[r²SCAN+D3(BJ)] Al3B3N5P (Cm): calculated direct gap E_g,dir = 2.042 eV
[r²SCAN+rVV10] ZrSnS2Te2 (P-3m1) (remark: doubtful): average DOS within approximately ±0.2 eV of the Fermi level = 0.287 states/eV per atom
[rev-vdW-DF2] C6SiSn3 (R3m): average DOS within approximately ±0.2 eV of the Fermi level = 0.256 states/eV per atom
[r²SCAN] KRbTeZn (F-43m), on the lattice of RbKHgTe: conduction-band effective mass = 0.42 m_e
[r²SCAN] AgCl6FrGaK (F-43m), on the lattice of FrKScAgCl6: median optical transition energy = 9.182 eV
[r²SCAN] Lu2S7Zr2 (Fd-3m): mean atomic volume = 23.0 Å3/atom
[evGW0@r²SCAN] BaAuAlF6 (P312), at 1.5 GPa: calculated band gap = 5.29 eV
[SCAN+rVV10] N2Si (Pa-3): mean atomic volume = 7.3 Å3/atom
[r²SCAN] AlCu2Fe4Hf4In3Rh2 (Fmm2): average DOS within approximately ±0.4 eV of the Fermi level = 0.640 states/eV per atom, spin polarisation in the vicinity of the Fermi level = -9.89 %, maximum local spin moment = 2.164 μ_B
[PBEsol] Cu3S4Zr (P-43m), on the lattice of ZrAg3S4: polycrystalline Poisson's ratio ν (Hill average) = 0.251
[r²SCAN] MgNb5O12 (C2): ΔH_f = -2.71 eV/atom
[v2-sregTM] CuGe4MnSc2 (Amm2): average DOS within approximately ±0.2 eV of the Fermi level = 0.444 states/eV per atom, spin polarisation in the vicinity of the Fermi level = -31.58 %, maximum local spin moment = 1.716 μ_B